Calculated properties

With MS1, we obtain for the hafnium zirconium selenide Hf3ZrSe12 in Cm (remark: doubtful: it includes the strain energy of another functional's geometry) a mixing energy relative to HfSe3 and ZrSe3 in the P21/m structure of 0.079 meV atom⁻¹.